CaHf4Se8 in R-3m
functional: r2SCAN+rVV10
bulk modulus: 44 GPa

orthorhombic B1 Mg2 Mn1 O5 in No. 55
functional: r2SCAN+U
energy separation to the next valence band of the same spin: 0.00 eV

orthorhombic Ge1 Pt1 Tm1 in No. 62
functional: r2SCAN
remark: 4f levels left out
calculated band gap: 0.0 eV

HfZrRhPd in F-43m
functional: r2SCAN
first-neighbor distance r(Hf–Pd): 2.85 Å
first-neighbor distance r(Hf–Rh): 2.85 Å
first-neighbor distance r(Zr–Rh): 2.85 Å

tetragonal Co1 Sc2 Zr1 in No. 123
functional: r2SCAN
imaginary part of the interband dielectric function at 0.5 eV: 67
imaginary part of the interband dielectric function at 0.75 eV: 43
imaginary part of the interband dielectric function at 1 eV: 28
imaginary part of the interband dielectric function at 1.25 eV: 26
imaginary part of the interband dielectric function at 1.5 eV: 23
imaginary part of the interband dielectric function at 2 eV: 21

monoclinic Cl12 Mg5 Sn1 in No. 12
functional: r2SCAN+rVV10
average QTAIM charge of Mg: 1.74 e
average QTAIM charge of Sn: 1.32 e
average QTAIM charge of Cl: -0.83 e

triclinic C13H10BrNO2 in No. 2
functional: r2SCAN+rVV10
E_f: -0.1 eV/atom

Cu3SeS in P63mc
functional: r2SCAN
ρλ along the worst axis: 19.5 ×10⁻¹⁶ Ω m²